compound; space group; method; theoretical electronic band gap [eV]
ordered Ba0.75Ca0.25O; Cmmm; mTASK; 3.6